Simulation summary

* an O vacancy holding one H in amorphous In-Ga-Zn oxide (In:Ga:Zn = 1:2:1), charge +1, with H bonded to Zn at 1.71 Å, In at 1.97 Å, and 2.79 Å from the nearest O: r²SCAN (remark: a learned potential made the glass; this method's wavenumbers just missed their lab check) maximum harmonic vibrational wavenumber of H 1379 cm^-1, Bader atomic charge of H -0.49 e